Computed values

amorphous In-Zn oxide (In:Zn = 1:3), Zn atom (bonded to 4 O; to 5 O without the defect; 2.65 Å from the defect) at an O vacancy holding one H (charge -1; as H on metal; the missing O was bonded to 1 In and 3 Zn; nearest metals Zn at 1.5 Å, Zn at 1.7 Å, Zn at 1.8 Å, Zn at 2.6 Å and Zn at 2.9 Å) by LAK on r2SCAN geometries (remark: such values missed their lab check; a learned potential made the glass; metals trap two of the electrons, and in HSE06 such forms are almost never as stable as charge +1) => ⁶⁷Zn quadrupole coupling C_Q (eQV_zz/h) 19.9 MHz
wurtzite-type Zn0.67Mg0.33O substituted with lithium on 8.33% of the cation sites and compensating oxygen vacancies on 4.17% of the oxygen sites, fully relaxed, single Zn28Mg16Li4O46 SQS, single domain by GGA-PBEsol (remark: the same calculation in r2SCAN+rVV10 missed its lab check) => piezo coefficient d33 16.9 pm/V, piezo coefficient d31 -7.5 pm/V, piezo coefficient d15 -11.7 pm/V, d33,f with in-plane substrate clamping, along c 8.70 pm/V
Mo(PF3)⁺ + CO + 2e⁻ channel in electron ionization of gas-phase Mo(CO)(PF3) by B2GP-PLYP-D3(BJ)//ωB97X-D3(BJ) (remark: not checked against measurements; a ground state's spin is unsure) => 0 K thermochemical limit for the reaction 8.27 eV
single Ru atom on freestanding 1T-HfSe2 monolayer with two Se vacancies at nearest sites on opposite faces, adatom binding site, substrate supercell of 46 atoms by HSE06+rVV10 on r2SCAN+rVV10 geometries => E_HOMO vs. vacuum level on the side with the atom -6.06 eV, E_LUMO vs. vacuum level on the side with the atom -4.66 eV